Q: What does r²SCAN give for LuCoH3 (space group Cmcm)?
A: The volume is 9 Å³/atom.

Q: What does r²SCAN give for BaAgAuGeS<sub>4</sub> (space group C2)?
A: The r2SCAN gap without the coupling is 0.94 eV.

Q: What does r²SCAN give for AgRhSnS<sub>4</sub> (space group Imma)?
A: The electron mass (along b) is 0.27 m_e, the electron mass (along c) is 0.47 m_e and the electron mass (along a) is 0.47 m_e.

Task: estimate the HSE06 result for C<sub>5</sub>H<sub>4</sub>N<sub>2</sub>O<sub>3</sub>S<sub>2</sub> (space group P-1).
Answer: computed least direct gap 3.27 eV and computed band gap with spin-orbit coupling 3.04 eV

Q: What does r²SCAN give for Ba<sub>5</sub>Ga<sub>5</sub>Si (space group P-6m2)?
A: The wavelength (dip in reflectance) is 470 nm and the reflectance (dip in reflectance) is 46 %.

Q: What does r²SCAN give for VRh<sub>3</sub>In<sub>2</sub> (space group P4/mmm)?
A: The largest spin moment within a sphere is 1.11 μB.

Task: estimate the r2SCAN+rVV10 result for MnZrSe<sub>4</sub> (space group P2/m).
Answer: nearest neighbours (Mn–Se) 2.52 Å and nearest neighbours (Zr–Se) 2.67 Å

Q: What does r²SCAN give for LaY<sub>2</sub>Ir<sub>2</sub>PtZn<sub>3</sub> (space group Amm2)?
A: The shear modulus is 37.4 GPa, the Young's modulus is 101 GPa, the Poisson ratio is 0.35, the density is 10.2 g/cm³, the hydrostatic bulk modulus is 110 GPa and the universal anisotropy index is 0.47.